First-principles data

[DFT-r2SCAN] Li2Mn4CdP4 in P222: formation energy = -0.60 eV/atom
[r2SCAN+rVV10] ZrBr2 in Pmn21: formation energy = -1.50 eV/atom; vs observed: ZrBr2 (phase not stated): formation enthalpy -404.6 kJ/mol, or -1.398 eV/atom
[r2SCAN+rVV10] double perovskite Ba2NiMoO6: formation energy = -2.59 eV/atom
[DFT-r2SCAN] NaEuZnO3 in P63mc: formation energy = -2.21 eV/atom
[DFT-PBE] TaFe3B2 in P6/mmm: formation energy = -0.37 eV/atom
[DFT-r2SCAN] Sr2FeOsO6 in P-1: formation energy = -2.17 eV/atom
[r2SCAN+U] BaCo2O4 in Imm2: formation energy = -1.71 eV/atom
[DFT-r2SCAN] Y2Fe3Co in R-3m: formation energy = -0.05 eV/atom
[DFT-PBE] FeIr in Pm-3m: formation energy = -0.04 eV/atom
[DFT-r2SCAN] La2Pt2In in P4/mbm: formation energy = -1.16 eV/atom
[DFT-r2SCAN] Li3BiF6 in P-1: formation energy = -2.89 eV/atom
[DFT-r2SCAN] Co2RhPt2 in P41212: formation energy = -0.09 eV/atom